Simulation summary

With PET-OMat-S (machine-learned potential), we obtain for PbSn2Cd2Te5 [I4mm] a volume of 31.8 Å³/atom.
With DFT-PBEsol, we obtain for Ta5WMn4 [P4/mmm] (under 3 GPa pressure) a volume of 14.3 Å³/atom.
With SevenNet-l3i5+D3(BJ) (machine-learned potential), we obtain for NaLiH2S2 [Pm] a volume of 16.2 Å³/atom.
Calculations on CaAl2ZrO6 [R32] with DFT-PBEsol yield a volume of 9.8 Å³/atom.